Task: estimate the DFT-r2SCAN result for the (100) surface of tetragonal AlGa₂NP₂ (space group I4̄m2) (7.3 Å thick).
Answer: conduction band minimum below the vacuum level 4.35 eV

Task: estimate the rVV10 result for a vanadium dopant on an antimony site in rhombohedral Sb₂Se₂Te (space group R3̄m) (1 in every 14 substituted) (remark: doubtful).
Answer: ΔE_sub -0.37 eV